β-Ga2O3:Zr (C2/m, [Zr] = 9.5×10²⁰ cm⁻³, on 2.5% of Ga sites), periodic array of neutral dopants, site beside 6 O, at the undoped r2SCAN lattice, no spin-orbit coupling by LAK on r²SCAN geometries (remark: not checked against measurements) => mean energy of the Zr d level in the conduction band (above the valence band edge) 5.27 eV, bottom of the Zr d level in the conduction band (above the valence band edge) 4.97 eV, top of the Zr d level in the conduction band (above the valence band edge) 5.45 eV, filling of the Zr d level in the conduction band 0.0 %, share on Zr of the Zr d level in the conduction band 69 %
Zr-substituted SnO2 (P42/mnm, 3.12% of the Sn sublattice, dopant concentration 8.6×10²⁰ cm⁻³), periodic array of neutral dopants, at the undoped r2SCAN lattice, no spin-orbit coupling by TASK on r²SCAN geometries (remark: not checked against measurements) => mean energy of the Zr d level in the conduction band (above the valence band edge) 5.90 eV, bottom of the Zr d level in the conduction band (above the valence band edge) 5.08 eV, top of the Zr d level in the conduction band (above the valence band edge) 6.49 eV, filling of the Zr d level in the conduction band 0.0 %, share on Zr of the Zr d level in the conduction band 60 %